Q: What does r2SCAN give for the (110) surface of Ba4Mg5Y (space group P4/mmm) (11.6 Å film)?
A: The vacuum work function is 2.55 eV.

Task: estimate the PBEsol result for the (11-20) surface of In5P3As2 (space group R-3m) (3.9 Å film).
Answer: vacuum work function 4.67 eV

Q: What does HISS give for TaRuCoGa(110) surface (space group F-43m, No. 216) (6.4 Å film) (remark: doubtful)?
A: The vacuum work function is 4.51 eV.

Task: estimate the HSE03 result for Y4SiGeS2(100) surface (space group I-4m2, No. 119) (14.1 Å film).
Answer: vacuum work function 3.80 eV